According to HSE12s, Sr2ScO4 [I4/mmm, No. 139] (remark: without LO-TO splitting) has a highest-frequency Γ mode without LO–TO splitting of 597 cm-1.
At the DFT (r2SCAN) level, Ga2B4As3Sb3 [P3m1, No. 156] (+2% biaxial strain in the (0001) plane, other dimensions held) shows a ⟨d_NN⟩ of 2.247 angstrom, a distance from boron to the closest atom in its first coordination shell of 2.075 angstrom and a first-shell B bond distance (max.) of 2.333 angstrom.